Simulation summary

Calculations on the BH₂I/Mo(321) adsorption system with detailed balance with unit sticking on optB88-vdW//rev-vdW-DF2 (remark: the same calculation in rev-vdW-DF2 missed its lab check on binding energies) yield a log10 k_des (s⁻¹) at 200 °C of -16.6, a log10 k_des (s⁻¹) at 300 °C of -10.8 and a log10 k_des (s⁻¹) at 400 °C of -6.8. Calculations on CO₂* on Al/Rh-terminated RhAl(110) with detailed balance with unit sticking on rev-vdW-DF2 (remark: this method missed its lab check on binding energies) yield a log10 k_des (s⁻¹) at 200 °C of 11.3, a log10 k_des (s⁻¹) at 300 °C of 12.1 and a log10 k_des (s⁻¹) at 400 °C of 12.7. Calculations on CH₂C(NH₂)NH₂* on Ni/Si-terminated NiSi(111) with detailed balance with unit sticking on rev-vdW-DF2 (remark: this method missed its lab check on binding energies) yield a log10 k_des (s⁻¹) at 200 °C of -4.6, a log10 k_des (s⁻¹) at 300 °C of -0.6 and a log10 k_des (s⁻¹) at 400 °C of 2.2. Calculations on the BH₃/Ru(0001) adsorption system with detailed balance with unit sticking on optB88-vdW//rev-vdW-DF2 (remark: the same calculation in rev-vdW-DF2 missed its lab check on binding energies) yield a log10 k_des (s⁻¹) at 200 °C of -12.5, a log10 k_des (s⁻¹) at 300 °C of -7.4 and a log10 k_des (s⁻¹) at 400 °C of -3.8. Calculations on CH₂CHCCH(ads) on PtSi(011) (b < a < c setting) with outermost Si layer with detailed balance with unit sticking on RPBE//rev-vdW-DF2 (remark: the same calculation in rev-vdW-DF2 missed its lab check on binding energies) yield a log10 k_des (s⁻¹) at 200 °C of -3.1, a log10 k_des (s⁻¹) at 300 °C of 0.7 and a log10 k_des (s⁻¹) at 400 °C of 3.3. Calculations on the CF₂O/Rh(211) adsorption system with detailed balance with unit sticking on r²SCAN+rVV10//rev-vdW-DF2 (remark: the same calculation in rev-vdW-DF2 missed its lab check on binding energies; some starts fell apart, so it may be short-lived; the slab's lower magnetic state isn't used) yield a log10 k_des (s⁻¹) at 200 °C of 5.2, a log10 k_des (s⁻¹) at 300 °C of 7.3 and a log10 k_des (s⁻¹) at 400 °C of 8.7. With detailed balance with unit sticking on rev-vdW-DF2, we obtain for N2 adsorbed on Si-terminated Mo5Si3(110) (remark: this method missed its lab check on binding energies) a log10 k_des (s⁻¹) at 200 °C of 10.9, a log10 k_des (s⁻¹) at 300 °C of 11.7 and a log10 k_des (s⁻¹) at 400 °C of 12.2. With detailed balance with unit sticking on RPBE//rev-vdW-DF2, we obtain for CH₃CCC(CH₃)O* on Al/Ni-terminated NiAl(110) (remark: the same calculation in rev-vdW-DF2 missed its lab check on binding energies) a log10 k_des (s⁻¹) at 200 °C of 6.9, a log10 k_des (s⁻¹) at 300 °C of 9.1 and a log10 k_des (s⁻¹) at 400 °C of 10.7. Calculations on adsorbed Al(CH₃CH(CH₃)O)Cl₂ on γ-TiAl(110) with Al termination with detailed balance with unit sticking on optB88-vdW//rev-vdW-DF2 (remark: the same calculation in rev-vdW-DF2 missed its lab check on binding energies) yield a log10 k_des (s⁻¹) at 200 °C of -9.4, a log10 k_des (s⁻¹) at 300 °C of -4.6 and a log10 k_des (s⁻¹) at 400 °C of -1.2. Calculations on SiFI₃* on the Ni-terminated δ-Ni₂Si(100) surface (axes b < a < c) with detailed balance with unit sticking on rev-vdW-DF2 (remark: this method missed its lab check on binding energies) yield a log10 k_des (s⁻¹) at 200 °C of -0.9, a log10 k_des (s⁻¹) at 300 °C of 2.3 and a log10 k_des (s⁻¹) at 400 °C of 4.4. With detailed balance with unit sticking on rev-vdW-DF2, we obtain for HN(CH3)2 adsorbed on Si-terminated hexagonal MoSi2(10-11) (remark: this method missed its lab check on binding energies) a log10 k_des (s⁻¹) at 200 °C of 4.7, a log10 k_des (s⁻¹) at 300 °C of 6.8 and a log10 k_des (s⁻¹) at 400 °C of 8.3. With detailed balance with unit sticking on RPBE//rev-vdW-DF2, we obtain for SiH3I adsorbed on Si/Ti-terminated Ti5Si3(0001) (remark: the same calculation in rev-vdW-DF2 missed its lab check on binding energies; its magnetic state may differ from rev-vdW-DF2's; the program warned about an electronic state; an adsorbate has partly split) a log10 k_des (s⁻¹) at 200 °C of -2.6, a log10 k_des (s⁻¹) at 300 °C of 0.8 and a log10 k_des (s⁻¹) at 400 °C of 3.1. Calculations on SiCl₂* on Co/Si-terminated CoSi₂(110) with detailed balance with unit sticking on RPBE//rev-vdW-DF2 (remark: the same calculation in rev-vdW-DF2 missed its lab check on binding energies) yield a log10 k_des (s⁻¹) at 200 °C of 1.6, a log10 k_des (s⁻¹) at 300 °C of 4.2 and a log10 k_des (s⁻¹) at 400 °C of 6.0. With detailed balance with unit sticking on RPBE//rev-vdW-DF2, we obtain for CH2CCCCH2 adsorbed on Sc/Si-terminated ScSi(010) (axes c < a < b) (remark: the same calculation in rev-vdW-DF2 missed its lab check on binding energies) a log10 k_des (s⁻¹) at 200 °C of -5.2, a log10 k_des (s⁻¹) at 300 °C of -1.2 and a log10 k_des (s⁻¹) at 400 °C of 1.6. With detailed balance with unit sticking on optB88-vdW//rev-vdW-DF2, we obtain for adsorbed Al(C5H7O2)I2 on the mixed Al–Sc-terminated (111) facet of Al₃Sc (acac: acetylacetonate) (remark: the same calculation in rev-vdW-DF2 missed its lab check on binding energies) a log10 k_des (s⁻¹) at 200 °C of -6.3, a log10 k_des (s⁻¹) at 300 °C of -1.8 and a log10 k_des (s⁻¹) at 400 °C of 1.3. With detailed balance with unit sticking on r²SCAN+rVV10//rev-vdW-DF2, we obtain for iPr-dad adsorbed on Ni(111) (iPr-dad: 1,4-diisopropyl-1,4-diazabutadiene) (remark: the same calculation in rev-vdW-DF2 missed its lab check on binding energies) a log10 k_des (s⁻¹) at 200 °C of -13.8, a log10 k_des (s⁻¹) at 300 °C of -8.0 and a log10 k_des (s⁻¹) at 400 °C of -3.9.